Simulation summary

[r2SCAN] SrMgH4 [Cmc21, No. 36]: highest phonon frequency = 1459 cm-1, highest longitudinal phonon frequency at gamma = 1444 cm-1, mean phonon frequency = 668 cm-1, Debye temperature of the mean phonon frequency = 1282 K, widest phonon gap = 44 cm-1, zero point energy = 124.2 meV/atom
[r²SCAN and r²SCAN+rVV10] KLaTe2 [R-3m]: electronic permittivity = 5.66, ionic permittivity = 5.95, refractive index = 2.38, birefringence = 0.349, reflectance below the gap = 0.167, electronic polarisability = 22.3 Å³ per formula unit
[r2SCAN] Rh2(SeO3)3 [P63/m, No. 176], temperature: 300 K: frequency below which heat is carried in 100 nm grains (50%) = 53 cm-1, frequency below which heat is carried in 100 nm grains (90%) = 148 cm-1
[r2SCAN] Sn4P3 [R-3m, No. 166]: plasma energy = 4.8 eV, root mean square Fermi speed = 0.87 ×10⁶ m/s, states of both spins at Fermi level = 0.27 per eV per atom, electron phonon coupling lambda = 0.44, transport electron phonon coupling = 0.44, phonon energy below which half of the transport coupling lies = 21 meV
[r²SCAN with spin–orbit coupling] Ca2Mg2As2O [I4/mmm]: undoped conductivity over relaxation time (a, 900 K) = 0.0028 ×10¹⁸ per Ω m s, undoped conductivity over relaxation time (c, 900 K) = 0.00035 ×10¹⁸ per Ω m s
[r2SCAN] calcite-type InBO3 [R-3c], at 600 K: lattice thermal conductivity within one 100 nm grain (a) = 5.9 W/(m K), lattice thermal conductivity within one 100 nm grain (b) = 5.9 W/(m K), lattice thermal conductivity within one 100 nm grain (c) = 5.0 W/(m K)
[r2SCAN] LaSiP3 [P21/c]: rms displacement along one axis at 298 K (La) = 0.088 Å, rms displacement along one axis at 298 K (Si) = 0.085 Å, rms displacement along one axis at 298 K (P) = 0.091 Å
[r²SCAN with spin–orbit coupling] monoclinic SiAs (remark: The undoped crystal's own electrons and holes change the coefficient by 10 μV/K or more up to 10¹⁸ per cm³ at 900 K, and the second set's often at heavier doping and lower temperature too. Those values hang on the gap, and on giving electrons and holes the same relaxation time. r2SCAN usually makes a gap too narrow. HSE06 gives these bands a gap of 1.51 eV): undoped carriers of each sign (600 K) = 9.7e+14 per cm³, undoped carriers of each sign (900 K) = 8.8e+16 per cm³
[r²SCAN+U] SrZnCo2F8 [P2/m, No. 10] (remark: has imaginary modes; without LO-TO splitting): highest zone-center phonon = 497 cm⁻¹
[PBEsol with spin–orbit coupling] Sr2Pt2Cu [Immm, No. 71]: plasma energy = 3.8 eV, root mean square Fermi speed = 0.58 ×10⁶ m/s, coupling weighted logarithmic mean phonon energy = 10 meV, coupling weighted root mean square phonon energy = 12 meV, lambda times mean square phonon energy = 30 meV², phonon energy below which half of lambda lies = 10 meV
[r2SCAN] Li2PdO2 [Immm, No. 71]: energy above hull = 0.0 meV/atom, cohesive energy = 4.08 eV/atom, density = 4.91 g/cm³; vs measured: density 4.85 g/cm³ (Li2CuO2 type, single crystal, X-ray density, single-crystal X-ray diffraction)
[r2SCAN] SrS2O7 [P-1, No. 2] (remark: without LO-TO splitting): highest zone-center phonon = 1342 cm⁻¹
[HSE06] half-Heusler HoNiBi, holes: Seebeck coefficient at 900 K (doping 1e+18 per cm³) = 44 μV/K, Seebeck coefficient at 900 K (doping 1e+19 per cm³) = 95 μV/K, Seebeck coefficient at 900 K (doping 1e+20 per cm³) = 173 μV/K, Seebeck coefficient at 900 K (doping 1e+21 per cm³) = 63 μV/K
[HSE06 with spin–orbit coupling] Ge2TeSe [R3m, No. 160]: undoped Seebeck coefficient (a, 300 K) = -45 μV/K, undoped Seebeck coefficient (a, 600 K) = -63 μV/K, undoped Seebeck coefficient (a, 900 K) = -70 μV/K, undoped Seebeck coefficient (c, 300 K) = -324 μV/K, undoped Seebeck coefficient (c, 600 K) = -222 μV/K, undoped Seebeck coefficient (c, 900 K) = -183 μV/K
[r²SCAN+rVV10] Ag2Ga2TeSe3 [C2] (remark: without LO-TO splitting): highest zone-center phonon = 240 cm⁻¹
[r²SCAN with spin–orbit coupling] Hf2Pt2AlSb [I-42d, No. 122], electrons (remark: The undoped crystal's own electrons and holes change the coefficient by 10 μV/K or more up to 10¹⁸ per cm³ at 900 K, and the second set's often at heavier doping and lower temperature too. Those values hang on the gap, and on giving electrons and holes the same relaxation time. HSE06 gives these bands a gap of 1.24 eV): highest power factor over relaxation time (300 K) = 11 ×10¹⁰ W/(m K² s), highest power factor over relaxation time (600 K) = 29 ×10¹⁰ W/(m K² s), highest power factor over relaxation time (900 K) = 49 ×10¹⁰ W/(m K² s)
[r²SCAN and r²SCAN+rVV10] Pd3P2S8 [P-3m1]: static dielectric constant = 7.3
[r2SCAN] Li3Gd(BO3)2 [P21/c, No. 14] (remark: without LO-TO splitting): highest zone-center phonon = 1379 cm⁻¹
[r2SCAN] FeCo3Ga2 [P4/mmm, No. 123]: mean on site force constant (Fe) = 191 N/m, mean on site force constant (Co) = 160 N/m, mean on site force constant (Ga) = 157 N/m
[r2SCAN] CaN2 [I4/mmm, No. 139]: magnetic moment = 0.00 μB per atom
[HSE06 with spin–orbit coupling] Cu3NbSeS3 [R3m, No. 160], holes: highest power factor over relaxation time (with a coefficient of at least 100 microvolt per K, 300 K) = 11 ×10¹⁰ W/(m K² s)
[r2SCAN] BaCuCrSe3 [P21/m, No. 11], temperature: 300 K: frequency below which heat is carried in 100 nm grains (50%) = 44 cm-1, frequency below which heat is carried in 100 nm grains (90%) = 122 cm-1
[HSE06] Sr3La4O9 [Cc, No. 9]: electronic permittivity = 3.96, refractive index = 1.99, birefringence = 0.010, reflectance below the gap = 0.110, electronic polarisability = 30.9 Å³ per formula unit
[r2SCAN] RbNaMgP2O7 [Cmc21, No. 36]: mean electronic permittivity = 2.18